Compound, System, Method, Remark, Smallest bonded Al–O distance [Å], Longest Al-O bond distance [Å]
bare a-Al2O3 surface, surface Al atom (bonded to 5 O; 0.9 Å below the surface's top heavy atom), r2SCAN+rVV10, "one small patch, and a learned potential made the glass", 1.77, 1.97